First-principles data

Calculations on CrGaTe<sub>3</sub> [P2<sub>1</sub>/m, No. 11] with r²SCAN+rVV10 yield a maximum spin moment within an atomic sphere of 3.18 Bohr magnetons.
Calculations on CaCrO<sub>5</sub>As [C2/c, No. 15] with r²SCAN+U yield a maximum spin moment within an atomic sphere of 2.29 Bohr magnetons and a total energy of the lowest non-AM ordering minus that of the lowest AM ordering of -1.9 meV per magnetic atom.
Calculations on Pd<sub>12</sub>Cr<sub>3</sub>Mg [P4/mmm, No. 123] with r2SCAN yield a maximum spin moment within an atomic sphere of 3.46 Bohr magnetons.
Calculations on Cr<sub>2</sub>La<sub>3</sub>C<sub>6</sub> [P6<sub>3</sub>/m, No. 176] with r2SCAN yield a maximum spin moment within an atomic sphere of 2.15 Bohr magnetons and a total energy of the lowest non-AM ordering minus that of the lowest AM ordering of -25 meV per magnetic atom.